{"compound": "the transition state in the aqueous oxidation of the Si-B bond of SiH2(OH)-BH3⁻ (a cluster model of boron-doped silicon) by H2O2 with F⁻", "system": "3 further explicit waters, etchant at 1 mol/L, its parts already together, one-step oxidation; at this point: Si-O forms, B-O forms, Si-B breaks, O-O breaks and H transfer", "method": "ωB97M-V/SMD//B3LYP-D4", "remark": "continuum solvation is poor at so high a charge", "bond order (Wiberg) of the Si–B linkage to the departing fragment": 0.86, "IAO partial charge of the central Si [e]": 0.98, "IAO atomic charge on the departing B atom [e]": -0.77, "Wiberg bond order of the Si–O bond being formed": 0.43}
{"compound": "the first intermediate in the aqueous cleavage of the Si-B bond of Si(OH)3-BH3⁻ (a cluster model of boron-doped silicon) by F⁻", "system": "3 further explicit waters, etchant at 1 mol/L, dissociative path; at this point: with the bond whole", "method": "ωB97M-V/SMD//B3LYP-D4", "remark": "continuum solvation is poor at so high a charge", "bond order (Wiberg) of the Si–B linkage to the departing fragment": 0.18, "IAO partial charge of the central Si [e]": 1.83, "IAO atomic charge on the departing B atom [e]": -0.36}